Simulation summary

compound; symmetry; system; functional; result; measured
CaB2S4; I4/m; -; MS2; formation energy -0.97 eV per atom; -
Li₁₂As₂BiP; Imm2, orthorhombic; -; HSE06; computed minimum direct band gap 1.815 eV; -
RbNa₂Li₃P₂; R-3m, rhombohedral; -; PBEsol+D3(BJ); formation energy -0.45 eV per atom; -
KTlO; C2/m, monoclinic; -3.6% [010] uniaxial strain; HSE06; "computed minimum direct band gap 2.659 eV; direction-averaged hole mass mh (harmonic mean) 1.212 m_e"; -
Ba₃La₆CoCu₂; P-31m, trigonal; -; PBEsol; formation energy 0.07 eV per atom; -
NbNi₂Rh₃Al₂; P3m1, trigonal; -; PBEsol; formation energy -0.44 eV per atom; -
Cd₅CrNi₂O₈; P4/mmm, tetragonal; -; PBEsol; minimum optical phonon frequency ω_min at the Γ point (imaginary modes negative) -147.3 cm⁻¹; -
PbCd₂ZnSe₄; Cm, monoclinic; -; MACE-MPA-0 (machine-learned potential); minimum optical phonon frequency ω_min at the Γ point (imaginary modes negative) 20.00 cm⁻¹; -
ordered Ge₁.₅Si₁.₅C; Pmm2, orthorhombic; -2.4% [001] uniaxial strain; r2SCAN; "absorption edge at α = 10 μm⁻¹ 2.276 eV; reflectivity R(λ = 589 nm) 34.52 %; refractive index at 589 nm 3.810; imaginary part of the refractive index at 589 nm 0.373; refractive index at 193 nm 1.511; imaginary part of the refractive index at 193 nm 3.084"; -
α-quartz germania; P3₁21, trigonal; -0.75% [1-100] uniaxial strain; ωB97X; computed minimum direct band gap 10.64 eV; unstrained GeO2 (hexagonal, quartz type, P3121): band gap 6.6 eV
Cd5HgSTe5; Pmm2; -; MVS; direction-averaged hole mass mh (harmonic mean) 0.350 m_e; -
MgSn2As2; R-3m; -; OFR2; density of states N(E) averaged over approximately EF ± 0.2 eV 0.252 states/eV per atom; -
Ti₅Ir; Cmmm, orthorhombic; -; LDA (VWN); density of states N(E) averaged over approximately EF ± 0.2 eV 1.707 states/eV per atom; -
scheelite-type calcium molybdate; -; -; r2SCAN; direction-averaged hole mass mh (harmonic mean) 2.114 m_e; -
PbTe; P63/mmc; -1% uniaxial strain along [0001]; MACE-MPA-0 (machine-learned potential); "strain energy 0.562 meV/atom; stress along the uniaxial loading direction (positive for tension) -0.503 GPa"; -
C₄H₂₀B₄I₂N₂O₆; P-1, triclinic; at a pressure of 3 GPa; r2SCAN+D3(BJ); cell volume per atom 8.8 Å³/atom; -